{"compound": "Bi₂GaY₆", "space_group": "No. 189", "system": "neutral yttrium-site vacancy (11-fold site), 27-atom cell, chemical potentials of the pure elements", "method": "r2SCAN", "formation energy [eV]": 1.72}
{"compound": "WBi₂O₆", "space_group": "No. 136", "system": "neutral interstitial hydrogen, 36-atom cell, chemical potentials of the pure elements", "method": "r2SCAN", "formation energy [eV]": 2.14}
{"compound": "BaPbO3", "space_group": "Imma", "system": "neutral Xe interstitial, 30-atom cell, from the pure elements", "method": "BEEF-vdW", "remark": "doubtful: it includes the strain energy of another functional's geometry", "formation energy [eV]": 8.80}
{"compound": "V15Pt", "space_group": "Pm-3m", "system": "neutral H interstitial, 32-atom cell, V-rich", "method": "r2SCAN+SOC", "formation energy [eV]": -0.37}
{"compound": "Ir₅WTi₆", "space_group": "No. 65", "system": "neutral iridium-site vacancy (site 2 of 3), 36-atom cell, chemical potentials of the pure elements", "method": "PBEsol", "formation energy [eV]": 2.37}
{"compound": "Fe3Co2Pt3Ni4", "space_group": "Pm", "system": "neutral Pt vacancy (next to 3 Co, 4 Fe, 1 Ni and 4 Pt), 24-atom cell, from the pure elements", "method": "WC", "remark": "doubtful: it includes the strain energy of another functional's geometry", "formation energy [eV]": 2.06}
{"compound": "thiospinel Co₂NiS₄", "system": "neutral sulfur-site vacancy, 28-atom cell, chemical potentials of the pure elements", "method": "PBEsol", "formation energy [eV]": 2.78}
{"compound": "GaAl3P3As", "space_group": "Amm2", "system": "neutral As-on-Al antisite (next to 4 P), 32-atom cell, from the pure elements", "method": "r2SCAN", "formation energy [eV]": 3.07}
{"compound": "Ca₃AsP₂", "space_group": "No. 189", "system": "neutral calcium-site vacancy (site 1 of 2), 36-atom cell, chemical potentials of the pure elements", "method": "LDA", "remark": "doubtful: it includes the strain energy of another functional's geometry", "formation energy [eV]": 4.31}
{"compound": "TaK₃SeTe₃", "space_group": "No. 160", "system": "neutral tantalum-site vacancy, 32-atom cell, chemical potentials of the pure elements", "method": "r2SCAN", "formation energy [eV]": 3.26}
{"compound": "CaIn2TiO6", "space_group": "R3", "system": "neutral In-on-Ca antisite, 40-atom cell, from the pure elements", "method": "MACE-MPA-0 (machine-learned potential)", "formation energy [eV]": 3.52}
{"compound": "CrAu12In3", "space_group": "P4/mmm", "system": "neutral Au vacancy (site 4 of 5), 32-atom cell, from the pure elements", "method": "r2SCAN", "formation energy [eV]": 0.47}
{"compound": "SnW₂TaS₈", "space_group": "No. 156", "system": "neutral tungsten-site vacancy (site 1 of 2), 36-atom cell, chemical potentials of the pure elements", "method": "mBEEF", "remark": "doubtful: it includes the strain energy of another functional's geometry", "formation energy [eV]": 4.78}
{"compound": "MgLaCoAl2", "space_group": "P4/mmm", "system": "neutral Al vacancy, 30-atom cell, from the pure elements", "method": "SOGGA", "formation energy [eV]": 2.91}
{"compound": "SnCdPb₃S₅", "space_group": "No. 8", "system": "neutral interstitial hydrogen, 30-atom cell, chemical potentials of the pure elements", "method": "r2SCAN", "formation energy [eV]": 1.49}
{"compound": "SrCo4O8", "space_group": "R-3m", "system": "neutral O vacancy (site 1 of 2), 26-atom cell, from the pure elements", "method": "PBEsol", "formation energy [eV]": 2.64}